According to r2SCAN+rVV10, CSe2 in #167 has a volume of 28.8 Å³ per atom.
At the r²SCAN level, Ni2Sc3Si4 in #12 shows a density of 4.343 g/cm³, a mean distance to the nearest neighbour of 2.437 Å, a lattice constant a of 9.909 Å, a lattice constant b of 3.904 Å, a lattice constant c of 7.524 Å and a β of the conventional cell of 106.7 °.
At the M08-SO level, GaAlPAs in Pmm2 shows a computed band gap of 3.54 eV.
At the PBEsol level, AuAlS2 in P42/m (remark: doubtful: it relaxed to a cell whose proportions differ from the given one's by over 8%) shows a computed band gap of 2.84 eV.
At the r²SCAN level, N5Nb2Ta2V in #187 (+3% (0001) biaxial strain) shows a volume of 11.0 Å³ per atom.
At the rVV10 level, C3H5N5 in #14 (under 4 GPa) shows a lowest optical phonon at the zone centre (negative if imaginary) of 34.43 cm⁻¹.
According to HSE06, H5InRb2 in #123 has a mean electron effective mass of 0.40 electron masses.
At the r2SCAN+rVV10 level, ClCrS in #59 (+1% (001) biaxial strain) (remark: doubtful) shows a mean electron effective mass of 0.45 electron masses.